Computed values

* gas-phase reaction Al(CH3O)Cl2 → AlHCl2 + HCHO: ωB97M(2)//PBE0-D3(BJ) (remark: the same calculation in ωB97M-V missed its lab check on main-group barriers; the saddle lies below the separated products) ΔH‡ at 298 K for one step 182.2 kJ mol⁻¹
* H/Ge(111), reaction Si2H6(g) + H* → SiH3* + SiH4(g) (exchange with a surface group; the molecule's Si atom gives one of its own H atoms to the leaving group, and takes the surface's) at a surface Ge atom, slab model with a 1.25 nm² lateral cell: r2SCAN+rVV10 zero-point energy correction to the activation energy from the adsorbed state -0.03 eV, change in the transition-state energy on including ZPE, versus separated reactants -0.01 eV, ZPE correction to the adsorption energy of the unreacted adsorbed state 0.02 eV, ZPE(separated products) − ZPE(separated reactants) 0.00 eV
* non-crystalline HfO2 with 6.7 F atoms per square nanometre, reaction Hf* + 4 F* + 4 H2(g) → Hf vacancy + HfH4(g) + 4 HF(g) at a top Hf atom (originally bonded to 5 F and 1 O), periodic surface cell, 1.19 nm² in area: rev-vdW-DF2//r2SCAN+rVV10 (remark: r2SCAN+rVV10 missed its lab check on which materials etch; one patch of a glass that a learned potential made; the surface is metastable, as it has a lower form) overall reaction energy per atom removed 12.82 eV
* lone rhenium atom on a free-standing one-layer 1H-MoS2 membrane with one missing S atom in the top face, adsorbed from below: r2SCAN+rVV10 (remark: this method missed its lab check) Δz from the sheet mid-plane (positive upward) -2.50 Å
* dissociation step Al(N(CH3)2)Cl_ads → Al(N(CH3)2)_ads + Cl_ads at the Al/Sc-terminated (111) face of Al3Sc: optB88-vdW//rev-vdW-DF2 (remark: this method puts whole depositions too far uphill) reaction energy E_rxn, non-interacting separate adsorbates 0.32 eV
* 4H-silicon carbide, tantalum-for-carbon substitution, 4H polytype, C k site, charge state +1, Ta relaxed off-site, free-carrier scattering neglected, defect concentration 1×10²⁰ cm⁻³, directionally averaged: r2SCAN + T-matrix and Boltzmann transport (remark: this method missed its lab check on dopants that give free carriers; the defect's scattering is probably a little low) κL reduction at 300 K 76 %, additional thermal resistivity at 300 K 7.6 m K/kW
* low-density amorphous InGaZnO4 (4.75 g/cm³), O atom (bonded to 1 In, 1 Ga and 1 Zn; 2.89 Å from the defect) at interstitial H (charge -1; as H on metal; nearest metals Ga at 1.7 Å, Zn at 1.8 Å, Ga at 3.1 Å, In at 3.4 Å and In at 3.5 Å): r2SCAN (remark: not checked against measurements; a learned potential made the glass; usually not the lowest form at this charge; without the cell's charged background, about 0.2 eV higher per unit of positive charge; with the core hole its sign may differ) O 1s binding energy shift without final-state effects, relative to the O average in the defect-free film -0.25 eV, initial-state chemical shift of the O 1s XPS binding energy from the same atom's defect-free value -0.44 eV
* organosilica glass (SiCOH) with equimolar CH3 and Si (model composition Si22C22O33H66), reaction Si-O + HBr → Si-Br + H-O of one molecule with one Si-O bond, cleavage of one 1.65 Å bond chosen for a low-lying product, between an attacked Si bonded to 3 O and 1 C and a leaving O bridging 2 Si at an angle of 128°: transition-state theory on r2SCAN+rVV10 (remark: not checked against measurements; the glass is a bond-switching model; rough, as the saddle's unstable mode wasn't resolved; no tunnelling or back reaction) log₁₀ A (pre-exponential factor A in s⁻¹, with zero-point correction, 900 °C) 11.4
* clean (2×1)-reconstructed Si0.75Ge0.25(001) under −1.0% epitaxial strain, matched to Si, reaction AsH3(g) → AsH2* + H* (dissociative adsorption; AsH2 goes to the Si atom and H to the Ge atom) at the two atoms of one dimer (bare Si and bare Ge), slab model with a 2.36 nm² lateral cell: r2SCAN+rVV10 (remark: one random arrangement of the alloy) formed As-Si bond length in the final state (FS) 2.38 Å, formed H-Ge bond length in the final state (FS) 1.53 Å
* hexagonal intermetallic Nb5Ga4 (P63/mcm), at the r2SCAN equilibrium geometry: HSE06 + Boltzmann transport with a constant relaxation time (remark: the same calculation in r2SCAN missed its lab check on Hall coefficients for a constant mean free path; the mean Hall coefficient's sign depends on the scattering that is assumed) ordinary Hall coefficient for B ∥ a and ωcτ ≪ 1 at 295 K (RH < 0 for electrons) 6.84 ×10⁻¹⁰ m³/C, ordinary Hall coefficient R0 in the low-field limit (T = 295 K, H ∥ c, negative for electrons) -14.7 ×10⁻¹⁰ m³/C, directionally averaged low-field Hall coefficient R0 at T = 295 K -0.327 ×10⁻¹⁰ m³/C
* wurtzite-structure AlN with 8.33% of its cation sites occupied by La, (0001) film, +2% biaxial strain, one Al44La4N48 SQS, single-domain: PBEsol (remark: not checked against measurements) e33 2.06 C/m², e31 -0.54 C/m², e15 -0.32 C/m², effective thin-film piezoelectric coefficient e31,f -1.35 C/m²
* COH adsorbate on Al3Ta(110), Al-terminated: rev-vdW-DF2 net adsorbate charge (Bader partitioning of the electron density) -1.62 e, work function change upon adsorption at one adsorbate per 1.4 nm² 0.12 eV, wavenumber of the stiffest harmonic adsorbate mode 3369 cm-1